Calculated properties

| crystal | space group | theory | result |
|---|---|---|---|
| Cs2NaGaBr6 | Fm-3m | r2SCAN+rVV10 | D_calc 4.38 g/cm³; energy relative to competing phases 40 meV per atom |
| Li2PrSb2 | P-3m1 | r2SCAN+rVV10 | D_calc 4.91 g/cm³; energy relative to competing phases 149 meV per atom; D(EF) 0.55 per eV per atom |